Calculated properties

| Crystal | Space group | Case | Functional | Remark | Result |
|---|---|---|---|---|---|
| LiCuBe6Al | I41md | - | anisotropic Eliashberg theory in r2SCAN | - | Tc within anisotropic Migdal-Eliashberg theory at the r2SCAN level 0.8 K |
| SrSc2S4 | Pnma | - | HSE06 | - | total magnetic moment per atom 0.00 μ_B/atom |
| Cs4PbSi3 | P-43n, cubic | - | DD-RSH-CAM with r2SCAN's spin-orbit coupling | - | calculated band gap 2.18 eV |
| ZnMoO4(301) surface | I-4, tetragonal | - | r2SCAN | - | surface energy 0.41 J/m^2 |
| Cs2NaSn3Sb3 | P3m1, trigonal | temperature: 600, bands: hse06, carriers: electrons, doping: 19 | r2SCAN's bands fitted to HSE06's (with spin-orbit coupling) | - | HSE06+SOC band gap of the bands used 0.49 eV |
| HoScZn(102) surface | Pnma, orthorhombic | - | PBEsol | - | surface energy 1.38 J/m^2 |
| 2H-MoSe2 | - | - | optB86b-vdW | - | volume 20.5 Å^3/atom |
| SrAs2O6 | P-31m, trigonal | - | HSE06 with spin-orbit coupling where it matters, over all directions | - | electron effective mass 0.46 mₑ |
| BiGaO3 | Pmc21 | - | DD-r2SCANH with spin-orbit coupling | - | excess of the smallest direct bandgap over the fundamental bandgap at the DD-r2SCANH level 0.27 eV |
| GaGeSe | R-3m, rhombohedral | - | r2SCAN+D4 with independent particles and HSE06's gap, where absorption reaches 1 per μm | - | optical absorption edge taken at α = 1 μm⁻¹ 1.22 eV |
| TiGeO4 | Cmmm | - | r2SCAN | - | static relative permittivity 56.0 |
| MgZr3Ni8 | R3m | - | r2SCAN, for the best-conducting or the mean polarisation | above a zero of ε1 at 0.53 eV that is too damped to count | lowest plasmon energy for the most conductive or the average polarisation 15.15 eV |